Simulation summary

HSE06 run on interstitial N2 in amorphous Ga-Zn-O (Ga:Zn = 1:2) (remark: a learned potential made the glass; not checked against measurements; a lower hop is often missed; one hop doesn't show how mobile it is) finished: standard deviation over sites beside voids of the lowest single-hop barrier (charge 0, N2 moves to another place) = 0.46 eV